Computed values

[r²SCAN + SOC] barium trimolybdate (BaMo₃O₁₀) in No. 14, p-type transport (remark: The holes are so heavy that they may hop rather than move in bands, which the calculation assumes): S at carrier concentration 1e+18 cm⁻³ and T = 300 K = 743 μV K⁻¹, S at carrier concentration 1e+19 cm⁻³ and T = 300 K = 545 μV K⁻¹, S at carrier concentration 1e+20 cm⁻³ and T = 300 K = 347 μV K⁻¹, S at carrier concentration 1e+21 cm⁻³ and T = 300 K = 152 μV K⁻¹
[DFT (r2SCAN)] BaMg(SO₄)₂ in No. 148, for T = 300 K: frequency at 50% cumulative lattice thermal conductivity = 57 cm^-1, frequency at 90% cumulative lattice thermal conductivity = 179 cm^-1